Computed values

transition-state theory on HSE06-D3(BJ)//r2SCAN+rVV10 predicts that the reaction HfCl4 → HfCl3* + Cl* at a full inhibitor layer of aniline (bound by aniline → aniline*; 3.3 per nm²), less one molecule per cell, on amorphous HfO2 with 6.7 F per nm² (1.19 nm² cell, gas at 10 Pa) (remark: not checked against measurements; a lower path may exist; from a constrained structure, not a true saddle; in the adsorbed product the ligand only bridges to the surface; one patch of a glass that a learned potential made; the product can fall back, so it assumes a further step that takes 1 s; the rate leaves out the wait in a deeper state, so may be far too fast; the slab has a lower form; the top may be a constrained point on the way into the layer; the top of the way in, as none of the reaction's own was located; with estimated vibrations) has a log10 of the net rate per site in s⁻¹, ignoring competing reactions (150 °C) of 4.1, a log10 of the net rate per site in s⁻¹, ignoring competing reactions (250 °C) of 4.0 and a log10 of the net rate per site in s⁻¹, ignoring competing reactions (350 °C) of 3.1.

transition-state theory on ωB97M-V//r2SCAN+rVV10 gives tetrakis(dimethylamido)hafnium adsorbed on a full inhibitor layer of (dimethylamino)trimethylsilane (bound by SiMe3(NMe2) + H* → SiC3H9* + C2H7N; 3.3 per nm²) on OH/H-terminated Si$_{0.5}$Ge$_{0.5}$(100) (Si-OH and Ge-H on every dimer, alternating from side to side along the row) (in-plane cell area 1.22 nm², pressure of the gas 10 Pa) (remark: not checked against measurements; one random arrangement of the alloy; with estimated vibrations) a log10 of the equilibrium fractional coverage by the intact molecule, ignoring reactions (250 °C) of -9.3.

r2SCAN+rVV10 gives the reaction Hf(NMe2)4 → Hf(NMe2)3* + NMe2* (Hf(NMe2)4 = tetrakis(dimethylamido)hafnium) at a full inhibitor layer of aniline (bound by aniline → C6H6N* + ½ H2; 3.7 per nm²), less one molecule per cell, on Cu (110), bare (1.08 nm² surface unit cell) a reacting Hf-N distance at the transition state of 3.76 Å and a reacting N-Cu distance at the transition state of 1.88 Å.

transition-state theory on optB88-vdW//r2SCAN+rVV10 predicts that the reaction AlCl3 → AlCl2* + Cl* at a full inhibitor layer of butanethiol (bound by BuSH → C4H9S* + ½ H2; 5.9 per nm²), less one molecule per cell, on Mo (110), bare (in-plane cell area 1.54 nm², pressure of the gas 10 Pa) (remark: not checked against measurements; from a constrained structure, not a true saddle; the top may be a constrained point on the way into the layer; with estimated vibrations) has a log10 of the net rate per site in s⁻¹, ignoring competing reactions (150 °C) of -1.6, a log10 of the net rate per site in s⁻¹, ignoring competing reactions (250 °C) of -1.3 and a log10 of the net rate per site in s⁻¹, ignoring competing reactions (350 °C) of -1.1.

transition-state theory on optB88-vdW//r2SCAN+rVV10 predicts that the reaction [C8H17O3P]H* + HfCl4 → [C8H17O3P]HfCl3* + HCl at a full inhibitor layer of octylphosphonic acid (bound by OctPO3H2 + NH2* → PC8H18O3* + NH3; 4.3 per nm²) on a-Si$_3$N$_4$ with 4.3 NH$_2$/nm² and 4.3 NH/nm² (in-plane cell area 1.16 nm², pressure of the gas 10 Pa) (remark: not checked against measurements; from a constrained structure, not a true saddle; its edge-sharing tetrahedra may be unusually reactive; one patch of a glass that a learned potential made; the slab has a lower form; the top may be a constrained point on the way into the layer; with estimated vibrations) has a Arrhenius activation energy of the reaction from the adsorbed state (250 °C) of 1.69 eV, a log10 of the rate constant of the reaction from the adsorbed state in s⁻¹ (250 °C) of -5.1 and a log10 of the reaction probability per collision (250 °C) of -17.2.

transition-state theory on optB88-vdW//r2SCAN+rVV10 predicts that the reaction Mo(CO)6 → Mo(CO)5* + CO* at a full inhibitor layer of benzenethiol (bound by PhSH → C6H5S* + ½ H2; 2.8 per nm²), less one molecule per cell, on clean TiN(100) (in-plane cell area 1.78 nm², pressure of the gas 10 Pa) (remark: not checked against measurements; the inhibitors move aside, over an unknown barrier; with estimated vibrations) has a log10 of the reverse rate constant in s⁻¹ (250 °C) of 4.8.

rev-vdW-DF2//r2SCAN+rVV10 predicts that the reaction Ru(dmbd)(CO)3 → C9H9O3Ru* + H* (by C-H scission; Ru(dmbd)(CO)3 = tricarbonyl(2,3-dimethylbutadiene)ruthenium) on bare WC(0001), W termination (0.88 nm² surface unit cell) (remark: not checked against measurements) has a reaction energy (from the separated reactants to the adsorbed products, with the surface annealed) of -5.96 eV.

rev-vdW-DF2//r2SCAN+rVV10 gives the reaction C4H10O3P* + H2O → BuPO3H2 + OH* at a full inhibitor layer of butylphosphonic acid (bound by BuPO3H2 → PC4H10O3* + H*; 3.8 per nm²) on bare C54-TiSi2(001) (1.57 nm² cell) (remark: r2SCAN+rVV10 missed its lab check on layers' densities and losses; the slab has a lower form) a reaction energy (from the separated reactants to the adsorbed products) of 0.03 eV, a reaction energy (from the separated reactants to the separated products) of 2.67 eV and a desorption energy of the gaseous product of 2.64 eV.

RPBE//r2SCAN+rVV10 predicts that MoO2Cl2 adsorbed on clean (010) surface of orthorhombic NiSi (Pnma, b < a and b < c) (1.13 nm² surface unit cell) (remark: not checked against measurements; a structure isn't fully relaxed; includes a rearrangement of the surface; the adsorbed molecule has a nearly broken bond; the slab has a lower form) has a molecular adsorption energy (negative if bound) of -1.71 eV.

rev-vdW-DF2//r2SCAN+rVV10 gives the reaction Ru(tmm)(CO)3 → Ru(tmm)(CO)2* + CO (Ru(tmm)(CO)3 = tricarbonyl(trimethylenemethane)ruthenium) at a full inhibitor layer of octylphosphonic acid (bound by OctPO3H2 + OH* → PC8H18O3* + H2O; 4.1 per nm²), less one molecule per cell, on amorphous SiO$_2$ surface bearing 4.1 OH groups per nm² (1.45 nm² surface unit cell) (remark: not checked against measurements; one patch of a glass that a learned potential made; the reference layer relaxed to a lower form; the slab has a lower form) a reaction energy (from the separated reactants to the adsorbed products) of 1.81 eV.

transition-state theory on rev-vdW-DF2//r2SCAN+rVV10 predicts that the reaction MoCl5 → MoCl5* (between the inhibitors) at a full inhibitor layer of butanethiol (bound by BuSH → C4H9S* + ½ H2; 6.1 per nm²), less one molecule per cell, on W (110), bare (in-plane cell area 1.48 nm², pressure of the gas 10 Pa) (remark: not checked against measurements; from a constrained structure, not a true saddle; the adsorbed precursor is ionized, so this holds only at about one per cell; the inhibitors move aside, over an unknown barrier; the reference layer relaxed to a lower form; the top may be a constrained point on the way into the layer; with estimated vibrations) has a Arrhenius activation energy of the reaction from the adsorbed state (400 °C) of 0.82 eV and a log10 of the rate constant of the reaction from the adsorbed state in s⁻¹ (400 °C) of 6.0.

transition-state theory on r2SCAN+rVV10 predicts that the reaction HfCl4 → HfCl3* + Cl* at a full inhibitor layer of acetone (bound by acetone → C3H5O* + ½ H2; 4.4 per nm²) on Ru (0001), bare (in-plane cell area 1.57 nm², pressure of the gas 10 Pa) (remark: not checked against measurements; from a constrained structure, not a true saddle; the inhibitors move aside, over an unknown barrier; the top may be a constrained point on the way into the layer; with estimated vibrations) has a Arrhenius activation energy of the reaction from the adsorbed state (250 °C) of 0.16 eV, a log10 of the prefactor of the reaction from the adsorbed state in s⁻¹ (250 °C) of 13.2, a log10 of the rate constant of the reaction from the adsorbed state in s⁻¹ (250 °C) of 11.7, a log10 of the reverse rate constant in s⁻¹ (250 °C) of 4.2 and a log10 of the forward rate per site in s⁻¹, ignoring the reverse reaction (250 °C) of 3.9.

transition-state theory on rev-vdW-DF2//r2SCAN+rVV10 gives MoO2Cl2 adsorbed on a full inhibitor layer of butanethiol (bound by BuSH + OH* → C4H9S* + H2O; 5.8 per nm²) on (0001)-oriented hexagonal La$_2$O$_3$ with a hydroxyl-terminated surface carrying 10.0 OH sites per nm² (in-plane cell area 1.20 nm², pressure of the gas 10 Pa) (remark: not checked against measurements; the slab has a lower form; the surface has many forms, and lower ones may exist; with estimated vibrations) a log10 of the equilibrium fractional coverage by the intact molecule, ignoring reactions (400 °C) of -11.5.

transition-state theory on rev-vdW-DF2//r2SCAN+rVV10 predicts that the reaction O-[C4H12NSi]* + HfCl4 → O-HfCl3* + [C4H12NSi]Cl at a full inhibitor layer of bis(dimethylamino)dimethylsilane (bound by SiMe2(NMe2)2 + H* → SiC4H12N* + C2H7N; 2.0 per nm²) on amorphous MoO$_3$ with 4.1 OH/nm² (model of the native oxide on Mo) (in-plane cell area 1.46 nm², pressure of the gas 10 Pa) (remark: not checked against measurements; an unconfirmed saddle; one patch of a glass that a learned potential made; with estimated vibrations) has a log10 of the net rate per site in s⁻¹, ignoring competing reactions (150 °C) of -2.9, a log10 of the net rate per site in s⁻¹, ignoring competing reactions (250 °C) of -2.5 and a log10 of the net rate per site in s⁻¹, ignoring competing reactions (350 °C) of -2.2.

rev-vdW-DF2//r2SCAN+rVV10 predicts that the reaction Ru(chd)(CO)3 → RuC9H8O3* (in which its C bonds to the surface's O; Ru(chd)(CO)3 = tricarbonyl(1,3-cyclohexadiene)ruthenium) on OH-terminated disordered RuO$_2$ layer on Ru(0001) at 3.8 OH/nm², modelling native ruthenium oxide (1.57 nm² surface unit cell) (remark: not checked against measurements; its electronic state is in doubt; one patch of a glass that a learned potential made) has a reaction energy (from the separated reactants to the adsorbed products) of -1.17 eV.

transition-state theory on optB88-vdW//r2SCAN+rVV10 gives the reaction C6H15O3Si* + H2 → Si(nPr)(OMe)3 + H* at a full inhibitor layer of trimethoxy(propyl)silane (bound by Si(nPr)(OMe)3 → SiC6H15O3* + ½ H2; 1.8 per nm²) on Pt (111), bare (in-plane cell area 1.67 nm², pressure of the gas 10 Pa) (remark: r2SCAN+rVV10 missed its lab check on layers' densities and losses) a Arrhenius activation energy of desorption of the gaseous product (250 °C) of 1.35 eV and a log10 of the rate constant of desorption of the gaseous product in s⁻¹ (250 °C) of 5.6.

transition-state theory on optB88-vdW//r2SCAN+rVV10 predicts that the reaction Ru(EtCp)2 → C14H17Ru* + H* (by C-H scission, on the surface's metal atoms; Ru(EtCp)2 = bis(ethylcyclopentadienyl)ruthenium) on bare TaN(100), cubic phase, distorted (in-plane cell area 1.54 nm², pressure of the gas 10 Pa) (remark: r2SCAN+rVV10 missed its lab check on sticking probabilities; a higher saddle may lie on the way; a structure isn't fully relaxed; its electronic state is in doubt; the ideal slab's distortion is peculiar to this cell; with estimated vibrations) has a log10 of the net rate per site in s⁻¹, ignoring competing reactions (150 °C) of -0.2, a log10 of the net rate per site in s⁻¹, ignoring competing reactions (250 °C) of -0.6, a log10 of the net rate per site in s⁻¹, ignoring competing reactions (350 °C) of -0.9 and a log10 of the net rate per site in s⁻¹, ignoring competing reactions (450 °C) of -1.0.

transition-state theory on ωB97M-V//r2SCAN+rVV10 predicts that H2 adsorbed on amorphous Ta2O5 with 4.7 OH per nm², carrying the product of O-H* + Mo(C6H6)2 → O-Mo(C6H6)(C6H6·H)* (1.27 nm² cell) (remark: not checked against measurements; one patch of a glass that a learned potential made; the slab has a lower form) has a Arrhenius activation energy of molecular desorption (250 °C) of 0.00 eV, a log10 of the rate constant of molecular desorption in s⁻¹ (150 °C) of 12.5, a log10 of the rate constant of molecular desorption in s⁻¹ (250 °C) of 12.5, a log10 of the rate constant of molecular desorption in s⁻¹ (350 °C) of 12.5 and a log10 of the rate constant of molecular desorption in s⁻¹ (450 °C) of 12.5.

transition-state theory on optB88-vdW//r2SCAN+rVV10 gives MoO2Cl2 adsorbed on a full inhibitor layer of butanethiol (bound by BuSH + NH2* → C4H9S* + NH3; 3.4 per nm²) on silicon (100)-(2×1) surface in which every dimer carries one NH$_2$ group and one hydrogen atom (NH$_2$ always on the same side of the row) (1.18 nm² surface unit cell) (remark: not checked against measurements; with estimated vibrations) a log10 of the rate constant of molecular desorption in s⁻¹ (250 °C) of 12.9.

transition-state theory on rev-vdW-DF2//r2SCAN+rVV10 predicts that the reaction Mo(NtBu)2(NMe2)* + H2 → MoH(NtBu)2* + HNMe2 (with further changes of bonds) on amorphous TiO$_2$ (4.1 OH per nm²) with Mo(NtBu)2(NMe2)2 chemisorbed at a surface O-H site as O-Mo(NtBu)2(NMe2)* after loss of one dimethylamine molecule (in-plane cell area 1.46 nm², pressure of the gas 10 Pa) (remark: not checked against measurements; one patch of a glass that a learned potential made; other bonds change too; the precursor's own reaction is doubtful) has a Arrhenius activation energy of the reaction from the adsorbed state (250 °C) of 0.51 eV, a log10 of the rate constant of the reaction from the adsorbed state in s⁻¹ (250 °C) of 6.3, a log10 of the reverse rate constant in s⁻¹ (250 °C) of 4.4, a Arrhenius activation energy of desorption of the gaseous product (250 °C) of 0.80 eV, a log10 of the rate constant of desorption of the gaseous product in s⁻¹ (250 °C) of 9.6 and a log10 of the reaction probability per collision (250 °C) of -7.9.